rev-vdW-DF2 predicts that MoCl₅ on the Co(0001) surface covered by one monolayer of H occupying fcc threefold hollows (undissociated, 1.19 molecules/nm²) (remark: partly dissociated, with a bond stretched by over 18%) has a shortest adsorbate–surface Cl–Co distance of 2.46 Å.